Computed values

a mean-field microkinetic model on r2SCAN+rVV10//rev-vdW-DF2 (worse than guessing on published processes) predicts that the Ru(cod)(CO)3/purge/H2/purge sequence for thermal ALD of Ru on Ru(0001) (doses: 10 Pa for 2 s then 100 Pa for 10 s, with 5 s purges, cod: 1,5-cyclooctadiene) (remark: this model missed its lab check; the model has no sink for the precursor's carbon, so any that stays limits growth; self-limited growth, with solid C favoured) has a net Ru atom uptake per ALD cycle at 400 °C of 1.0 atoms/nm².